Simulation summary

compound  symmetry  case  functional  remark  result
ordered GeSe0.25S0.75  P-1, No. 2  Ni in an interstitial position, alloy with ordered site occupancies  HSE06  a lower state may be missing; this method missed its lab check on levels  ZPL position for hole capture by a center of charge 0 0.92 eV; relaxation energy for hole capture in charge state 0 0.54 eV; mean energy of the phonons coupled to hole capture by a centre of charge 0 16 meV; S (Huang–Rhys, lower bound) for h⁺ capture at q = 0 33.8; ΔEb (classical, nonradiative hole capture, q = 0) 0.07 eV
hydroxylated wurtzite ZnO(0001), with 5.6 bridging OH per nm²  -  surface Zn atom (bonded to 3 O, and to N of the adsorbate; 1.2 Å below the adsorbate-free surface's top heavy atom) beside the adsorbed product of the step O-SnMe(NMe2)2* + H2O → O-SnMe(NMe2)(OH)* + HNMe2 (earlier: SnMe(NMe2)3 binds at O-H and loses NMe2 as HNMe2), coverage 0.92 per nm²  PBEsol ΔSCF on r2SCAN+rVV10 geometries  its lab check passed, but had no case like this; the slab has an unscreened polarization field; the slab's own field lowers the top's lines by roughly 0.2 eV against the substrate's; its calibration, in a metal, may not carry over; the product may have lower forms  BE(Zn 2p3/2) relative to E_vac of the surface prior to adsorption (single-line experimental calibration) 1024.28 eV
β-Si3N4(0001) with 6.0 NH2 and 6.0 NH per nm²  -  band of the N-H stretch of hydrogen-bonded NH2 bonded to Si (the higher in wavenumber of 2 such; one mode per cell) at the reacting site after the step N-Hf(NH2)(NMe2)2* + NH3 → N-Hf(NH2)2(NMe2)* + HNMe2 (earlier: Hf(NMe2)4 binds at N-H and loses NMe2 as HNMe2, then NH3 replaces the grafted group's NMe2 with NH2, releasing HNMe2), 1.5 nm² cell  rev-vdW-DF2  the product may have lower forms  avg. bond length (stretching bonds) 1.021 angstrom
surface reaction N2O_ads → N2_ads + O_ads on Mo(110) with 8.9 × 10¹⁴ cm⁻² of preadsorbed Cl  -  1.12 nm² surface supercell  rev-vdW-DF2  not checked against measurements; the layer rearranges into a higher form than its reference, and a lower one may exist; an adsorbed state may be short-lived  reaction energy relative to isolated adsorbed species, without coadsorbate interactions -2.74 eV